Compound  Space group  Case  Functional  Remark  Result  experiment
Sn-Pb compound SnPb7  Pmm2  at p = 2 GPa  DFT (PBEsol)  -  density of states within about 0.2 eV of the Fermi energy 0.223 states/eV per atom  -
Al-Co compound AlCo  R-3m  -  DFT (PBE)  -  density of states within about 0.2 eV of the Fermi energy 0.888 states/eV per atom; Fermi velocity averaged over the Fermi surface 3.381 10⁵ m/s; spin polarisation of the electronic states near the Fermi level -40.01 %; maximum spin magnetic moment on a single atom 0.766 Bohr magnetons  -
Ta4MoC5 (tantalum molybdenum carbide)  R-3m  -  revPBE  -  density of states within about 0.2 eV of the Fermi energy 0.358 states/eV per atom  -
CdB4Ge  Pmmm  using the CdB4Si cell parameters  r2SCAN meta-GGA  -  density of states within about 0.2 eV of the Fermi energy 0.186 states/eV per atom  -
Pt2HgCoO4 (platinum mercury cobalt oxide)  P2/m  -  DFT-LDA  doubtful  density of states within about 0.2 eV of the Fermi energy 0.605 states/eV per atom  -
Pt3CoGeSi3  Pm  at 5 GPa  vdW-DF  -  density of states within about 0.2 eV of the Fermi energy 0.267 states/eV per atom  -
ZrWS3Se  P3m1  (0001) plane strained biaxially by +1.2%  DFT-LDA  doubtful  density of states within about 0.2 eV of the Fermi energy 0.213 states/eV per atom  -
Li-La-Ag compound LiLaAg2  P4/mmm  ε_[110] = +1.6%, uniaxial  DFT (PBE)  -  density of states within about 0.2 eV of the Fermi energy 0.686 states/eV per atom; Fermi velocity averaged over the Fermi surface 4.999 10⁵ m/s; strain-induced change in total energy 0.328 meV/atom; σ_uniaxial (tensile > 0) 0.340 GPa  -
V-Fe-Be compound VFe2Be  Fm-3m  using the VFe2Al cell parameters  TPSS  doubtful  density of states within about 0.2 eV of the Fermi energy 0.809 states/eV per atom; Fermi velocity averaged over the Fermi surface 2.114 10⁵ m/s; spin polarisation of the electronic states near the Fermi level -84.78 %; maximum spin magnetic moment on a single atom 0.748 Bohr magnetons  -
Fe-Pd compound FePd  R-3m  -  DFT-LDA  -  density of states within about 0.2 eV of the Fermi energy 0.940 states/eV per atom; Fermi velocity averaged over the Fermi surface 3.636 10⁵ m/s; spin polarisation of the electronic states near the Fermi level -69.00 %; maximum spin magnetic moment on a single atom 2.932 Bohr magnetons  FePd (P4/mmm): ordered moment = 2.9 μB (for Fe, neutron diffraction)
Zr2FeBiTe2  P-4m2  +3% biaxial strain in the (001) plane  DFT-LDA  -  density of states within about 0.2 eV of the Fermi energy 0.871 states/eV per atom; spin polarisation of the electronic states near the Fermi level -30.28 %; maximum spin magnetic moment on a single atom 2.269 Bohr magnetons  -
ZrN  F-43m  -  PW91  -  density of states within about 0.2 eV of the Fermi energy 0.364 states/eV per atom; Fermi velocity averaged over the Fermi surface 6.454 10⁵ m/s  -
TiHf2CN2  Imm2  (001) plane strained biaxially by +0.75%  LAK  -  density of states within about 0.2 eV of the Fermi energy 0.307 states/eV per atom  -
MnAg2SiO4  P-3m1  (0001) plane strained biaxially by +4.5%, remaining dimensions unchanged  PBE+D3(BJ)  -  density of states within about 0.2 eV of the Fermi energy 0.238 states/eV per atom; spin polarisation of the electronic states near the Fermi level -62.88 %; maximum spin magnetic moment on a single atom 2.665 Bohr magnetons; average in-plane normal stress (+ tensile, − compressive) 13.36 GPa  -
Al-Pt compound AlPt3  Pm-3m  using the FePt3 cell parameters  DFT (PBEsol)  -  density of states within about 0.2 eV of the Fermi energy 0.640 states/eV per atom; Fermi velocity averaged over the Fermi surface 3.915 10⁵ m/s  -
AlGeN2  P63/mmc  -  DFT (PBEsol)  -  density of states within about 0.2 eV of the Fermi energy 0.356 states/eV per atom  -
TiCrRu2N2 (titanium chromium ruthenium nitride)  P4mm  -  DFT (PBEsol)  -  density of states within about 0.2 eV of the Fermi energy 1.230 states/eV per atom  -
ReMoS2Se2  R3m  -  revTPSS  -  density of states within about 0.2 eV of the Fermi energy 0.475 states/eV per atom  -
TaVMoSi6  P2  at 6 GPa  PBEsol+SOC  -  density of states within about 0.2 eV of the Fermi energy 0.402 states/eV per atom  -
L12 Pt3In  Pm-3m  -  DFT (PBEsol)  -  density of states within about 0.2 eV of the Fermi energy 0.747 states/eV per atom; Fermi velocity averaged over the Fermi surface 3.942 10⁵ m/s  -
TiMoSi4 (titanium molybdenum silicide)  F222  uniaxial ε_[100] = +2%, ε⊥ = 0  DFT-LDA  -  density of states within about 0.2 eV of the Fermi energy 0.398 states/eV per atom  -
MoWP2Br2  P-6m2  at p = 2 GPa  r2SCAN+rVV10  -  density of states within about 0.2 eV of the Fermi energy 0.941 states/eV per atom  -
Nb2CN  R-3m  -0.5% biaxial strain in the (10-10) plane  DFT (PBE)  -  density of states within about 0.2 eV of the Fermi energy 0.314 states/eV per atom; Fermi velocity averaged over the Fermi surface 7.405 10⁵ m/s  -
TaN (tantalum nitride)  P63/mmc  using the ZrN cell parameters  DFT (PBE)  -  density of states within about 0.2 eV of the Fermi energy 0.296 states/eV per atom  -
Mn3AsC  Pm-3m  -  DFT (PBE)  not the ground state  density of states within about 0.2 eV of the Fermi energy 0.860 states/eV per atom; spin polarisation of the electronic states near the Fermi level 19.48 %; maximum spin magnetic moment on a single atom 1.032 Bohr magnetons  -
1T-PtSe2  -  (0001) plane strained biaxially by +1.6%  r2SCAN meta-GGA  -  density of states within about 0.2 eV of the Fermi energy 0.203 states/eV per atom  -
HfTi2N3  I4/mmm  +0.75% biaxial strain in the (001) plane  DFT (PBE)  -  density of states within about 0.2 eV of the Fermi energy 0.391 states/eV per atom; strain-induced change in total energy 2.229 meV/atom; average in-plane normal stress (+ tensile, − compressive) 4.616 GPa  -
CuZn2O3 (copper zinc oxide)  P3m1  -  vdW-DF-C09  -  density of states within about 0.2 eV of the Fermi energy 0.496 states/eV per atom  -
SnVS3Se  P3m1  ε_[1-100] = -3.6%, uniaxial  PBE+D3(BJ)  -  density of states within about 0.2 eV of the Fermi energy 0.326 states/eV per atom; spin polarisation of the electronic states near the Fermi level 74.62 %; maximum spin magnetic moment on a single atom 1.190 Bohr magnetons; strain-induced change in total energy 7.892 meV/atom; σ_uniaxial (tensile > 0) -3.573 GPa  -
beta-Ti3Au  Pm-3n  +0.8% biaxial strain in the (001) plane  DFT-LDA  -  density of states within about 0.2 eV of the Fermi energy 1.025 states/eV per atom  -
MnB2 (manganese boride)  P6/mmm  [11-20], [0001] shear strain component = +2.25%  DFT (PBE)  not the ground state  density of states within about 0.2 eV of the Fermi energy 0.319 states/eV per atom; Fermi velocity averaged over the Fermi surface 4.749 10⁵ m/s; spin polarisation of the electronic states near the Fermi level 1.17 %; maximum spin magnetic moment on a single atom 1.816 Bohr magnetons; strain-induced change in total energy 1.585 meV/atom; τ_shear 2.982 GPa  unstrained MnB2 (P6/mmm): ordered moment = 2.6 μB (for Mn, 77 K)
AuInS2 (gold indium sulfide)  P3m1  -  DFT-LDA  -  density of states within about 0.2 eV of the Fermi energy 0.193 states/eV per atom  -